{"compound": "Ga2Al4PAs5", "space_group": "P3m1", "system": "neutral Al monovacancy (site 4 of 4), 36-atom cell, from the pure elements", "method": "revPBE", "remark": "doubtful: it includes the strain energy of another functional's geometry", "formation energy [eV]": 3.5}
{"compound": "Ba2ZnWO6", "space_group": "Fm-3m", "system": "neutral Zn vacancy, 40-atom cell, from the pure elements", "method": "PBEsol", "formation energy [eV]": 6.0}
{"compound": "ordered Li2MgSi0.5Sn0.5", "space_group": "Cmm2", "system": "neutral Si monovacancy, 32-atom cell, from the pure elements", "method": "PBE", "remark": "doubtful: it includes the strain energy of another functional's geometry", "formation energy [eV]": 1.7}
{"compound": "Nb5CN4", "space_group": "I4/m", "system": "neutral N monovacancy, 30-atom cell, from the pure elements", "method": "PBEsol", "formation energy [eV]": 1.7}
{"compound": "BiSbSeTe2", "space_group": "R3m", "system": "neutral Te self-interstitial, 35-atom cell, from the pure elements", "method": "PBE+D3(BJ)", "formation energy [eV]": 2.3}
{"compound": "In4N2PAs", "space_group": "I-42m", "system": "neutral As monovacancy, 32-atom cell, from the pure elements", "method": "MACE-MPA-0+D3(BJ) (machine-learned potential)", "formation energy [eV]": 1.2}
{"compound": "magnesium orthogermanate", "space_group": "Imma", "system": "neutral O monovacancy (site 4 of 4), 28-atom cell, from the pure elements", "method": "SevenNet-0 (machine-learned potential)", "formation energy [eV]": 4.6}
{"compound": "ordered Si0.5Ge0.5", "space_group": "Cm", "system": "neutral Ge monovacancy (site 3 of 4), under -2% of biaxial strain in the (11-20) plane ({110} on the underlying cubic axes), 32-atom cell, Ge-rich", "method": "PBEsol", "remark": "doubtful", "formation energy [eV]": 1.8}